compound	system	theory	remark	structural relaxation energy of the q = +1 state from the atomic positions of the q = 0 state [eV]	structural relaxation energy of the q = 0 state from the atomic positions of the q = +1 state [eV]
baddeleyite-type HfO₂	iron interstitial (Feᵢ), net magnetization 3 μB (q = +1), 2 μB (q = 0)	HSE06	a lower electronic state was found; such values missed their lab check	1.12	1.17